r²SCAN run on ScTiNi2H6 (Amm2) finished: plasma frequency = 3.81 eV, RMS Fermi velocity = 3.64 ×10⁵ m/s, resistivity–mean free path product (ρλ) = 13.5 ×10⁻¹⁶ Ω m², lowest free-carrier plasma energy = 2.67 eV, ωp,max = 4.95 eV, resistivity × MFP along the best axis = 9.18 ×10⁻¹⁶ Ω m²
r²SCAN run on Y3RhPt2InGe2 (Amm2) finished: plasma frequency = 3.68 eV, RMS Fermi velocity = 4.97 ×10⁵ m/s, resistivity–mean free path product (ρλ) = 18.8 ×10⁻¹⁶ Ω m², lowest free-carrier plasma energy = 2.30 eV, ωp,max = 4.89 eV, resistivity × MFP along the best axis = 10.6 ×10⁻¹⁶ Ω m²
r2SCAN+rVV10 run on AuTeSe (P3m1) finished: plasma frequency = 7.33 eV, RMS Fermi velocity = 10.9 ×10⁵ m/s, resistivity–mean free path product (ρλ) = 10.4 ×10⁻¹⁶ Ω m², lowest free-carrier plasma energy = 7.09 eV, ωp,max = 7.79 eV, resistivity × MFP along the best axis = 9.42 ×10⁻¹⁶ Ω m²
r²SCAN run on Sc6Zn23Si (Fm-3m) finished: plasma frequency = 3.18 eV, RMS Fermi velocity = 4.24 ×10⁵ m/s, resistivity–mean free path product (ρλ) = 22.8 ×10⁻¹⁶ Ω m²
r²SCAN run on SrIr2Zn3 (Cmcm) finished: plasma frequency = 3.26 eV, RMS Fermi velocity = 3.78 ×10⁵ m/s, resistivity–mean free path product (ρλ) = 20.0 ×10⁻¹⁶ Ω m², lowest free-carrier plasma energy = 2.24 eV, ωp,max = 4.06 eV, resistivity × MFP along the best axis = 14.5 ×10⁻¹⁶ Ω m²
r²SCAN run on LaMg2Ag4 (I4/mmm) finished: plasma frequency = 4.90 eV, RMS Fermi velocity = 5.86 ×10⁵ m/s, resistivity–mean free path product (ρλ) = 13.1 ×10⁻¹⁶ Ω m², lowest free-carrier plasma energy = 4.76 eV, ωp,max = 5.16 eV, resistivity × MFP along the best axis = 11.3 ×10⁻¹⁶ Ω m²
r²SCAN run on Zr4RhC2 (Cmcm) finished: plasma frequency = 2.73 eV, RMS Fermi velocity = 3.51 ×10⁵ m/s, resistivity–mean free path product (ρλ) = 25.7 ×10⁻¹⁶ Ω m², lowest free-carrier plasma energy = 1.90 eV, ωp,max = 3.89 eV, resistivity × MFP along the best axis = 14.7 ×10⁻¹⁶ Ω m²
r²SCAN run on Y2Ru5GeB2 (P4/mbm) finished: plasma frequency = 3.62 eV, RMS Fermi velocity = 3.12 ×10⁵ m/s, resistivity–mean free path product (ρλ) = 13.9 ×10⁻¹⁶ Ω m², lowest free-carrier plasma energy = 2.84 eV, ωp,max = 4.81 eV, resistivity × MFP along the best axis = 9.58 ×10⁻¹⁶ Ω m²
r²SCAN run on Mg3NiAu4 (P4/mmm) finished: plasma frequency = 6.50 eV, RMS Fermi velocity = 8.22 ×10⁵ m/s, resistivity–mean free path product (ρλ) = 10.4 ×10⁻¹⁶ Ω m², lowest free-carrier plasma energy = 6.44 eV, ωp,max = 6.63 eV, resistivity × MFP along the best axis = 10.1 ×10⁻¹⁶ Ω m²
r²SCAN run on Sr2NiIr3Si4 (P-4m2) finished: plasma frequency = 4.11 eV, RMS Fermi velocity = 4.51 ×10⁵ m/s, resistivity–mean free path product (ρλ) = 14.3 ×10⁻¹⁶ Ω m², lowest free-carrier plasma energy = 2.17 eV, ωp,max = 4.79 eV, resistivity × MFP along the best axis = 10.6 ×10⁻¹⁶ Ω m²
r²SCAN run on Th2CoC (Cmcm) finished: plasma frequency = 3.64 eV, RMS Fermi velocity = 4.16 ×10⁵ m/s, resistivity–mean free path product (ρλ) = 17.1 ×10⁻¹⁶ Ω m², lowest free-carrier plasma energy = 1.36 eV, ωp,max = 4.57 eV, resistivity × MFP along the best axis = 11.3 ×10⁻¹⁶ Ω m²
r²SCAN run on Hf4MnNiP2 (Pm) finished: plasma frequency = 2.49 eV, RMS Fermi velocity = 3.16 ×10⁵ m/s, resistivity–mean free path product (ρλ) = 26.7 ×10⁻¹⁶ Ω m², lowest free-carrier plasma energy = 1.71 eV, ωp,max = 3.19 eV, resistivity × MFP along the best axis = 17.1 ×10⁻¹⁶ Ω m²
r²SCAN run on Sc4FeCu3 (P4/mmm) finished: plasma frequency = 4.03 eV, RMS Fermi velocity = 3.58 ×10⁵ m/s, resistivity–mean free path product (ρλ) = 11.9 ×10⁻¹⁶ Ω m², lowest free-carrier plasma energy = 1.86 eV, ωp,max = 4.76 eV, resistivity × MFP along the best axis = 8.78 ×10⁻¹⁶ Ω m²
r²SCAN run on V4AuGaN2 (P-6m2) finished: plasma frequency = 3.28 eV, RMS Fermi velocity = 3.13 ×10⁵ m/s, resistivity–mean free path product (ρλ) = 14.7 ×10⁻¹⁶ Ω m², lowest free-carrier plasma energy = 1.98 eV, ωp,max = 3.76 eV, resistivity × MFP along the best axis = 11.3 ×10⁻¹⁶ Ω m²
r²SCAN run on RuRh2Pt (I-4m2) finished: plasma frequency = 7.59 eV, RMS Fermi velocity = 5.09 ×10⁵ m/s, resistivity–mean free path product (ρλ) = 4.71 ×10⁻¹⁶ Ω m², lowest free-carrier plasma energy = 6.88 eV, ωp,max = 7.92 eV, resistivity × MFP along the best axis = 4.40 ×10⁻¹⁶ Ω m²
r²SCAN run on ordered ScMg0.5Zn0.5Rh2 (R-3m) finished: plasma frequency = 5.15 eV, RMS Fermi velocity = 6.19 ×10⁵ m/s, resistivity–mean free path product (ρλ) = 11.9 ×10⁻¹⁶ Ω m², lowest free-carrier plasma energy = 5.11 eV, ωp,max = 5.18 eV, resistivity × MFP along the best axis = 11.7 ×10⁻¹⁶ Ω m²
r²SCAN run on Ti2IrZn (Cmcm) finished: plasma frequency = 2.62 eV, RMS Fermi velocity = 2.16 ×10⁵ m/s, resistivity–mean free path product (ρλ) = 17.6 ×10⁻¹⁶ Ω m², lowest free-carrier plasma energy = 2.20 eV, ωp,max = 3.18 eV, resistivity × MFP along the best axis = 13.2 ×10⁻¹⁶ Ω m²
r²SCAN run on Y5Pt2Ge5 (C2/m) finished: plasma frequency = 2.60 eV, RMS Fermi velocity = 4.24 ×10⁵ m/s, resistivity–mean free path product (ρλ) = 32.9 ×10⁻¹⁶ Ω m², lowest free-carrier plasma energy = 1.64 eV, ωp,max = 3.08 eV, resistivity × MFP along the best axis = 23.8 ×10⁻¹⁶ Ω m²
r²SCAN run on MnNi4In (F-43m) finished: plasma frequency = 5.53 eV, RMS Fermi velocity = 5.08 ×10⁵ m/s, resistivity–mean free path product (ρλ) = 9.32 ×10⁻¹⁶ Ω m², degree of transport spin polarisation = 55 %
r²SCAN run on Dy5Si3C (P6_3/mcm) finished: plasma frequency = 1.99 eV, RMS Fermi velocity = 2.10 ×10⁵ m/s, resistivity–mean free path product (ρλ) = 29.4 ×10⁻¹⁶ Ω m², lowest free-carrier plasma energy = 1.19 eV, ωp,max = 3.00 eV, resistivity × MFP along the best axis = 14.6 ×10⁻¹⁶ Ω m²
r²SCAN run on In4Sn (C2/m) finished: plasma frequency = 8.92 eV, RMS Fermi velocity = 13.9 ×10⁵ m/s, resistivity–mean free path product (ρλ) = 8.95 ×10⁻¹⁶ Ω m², lowest free-carrier plasma energy = 8.75 eV, ωp,max = 9.11 eV, resistivity × MFP along the best axis = 8.62 ×10⁻¹⁶ Ω m²
r²SCAN run on La3Mg7Cu4 (C2/m) finished: plasma frequency = 3.10 eV, RMS Fermi velocity = 3.47 ×10⁵ m/s, resistivity–mean free path product (ρλ) = 19.3 ×10⁻¹⁶ Ω m², lowest free-carrier plasma energy = 2.45 eV, ωp,max = 3.76 eV, resistivity × MFP along the best axis = 13.8 ×10⁻¹⁶ Ω m²
r²SCAN run on ScAu2Zn3 (P6/mmm) finished: plasma frequency = 4.17 eV, RMS Fermi velocity = 6.20 ×10⁵ m/s, resistivity–mean free path product (ρλ) = 21.8 ×10⁻¹⁶ Ω m², lowest free-carrier plasma energy = 3.02 eV, ωp,max = 5.81 eV, resistivity × MFP along the best axis = 13.8 ×10⁻¹⁶ Ω m²
r²SCAN run on CeCu4Al8 (I4/mmm) finished: plasma frequency = 3.78 eV, RMS Fermi velocity = 5.56 ×10⁵ m/s, resistivity–mean free path product (ρλ) = 20.6 ×10⁻¹⁶ Ω m², lowest free-carrier plasma energy = 3.74 eV, ωp,max = 3.85 eV, resistivity × MFP along the best axis = 19.0 ×10⁻¹⁶ Ω m²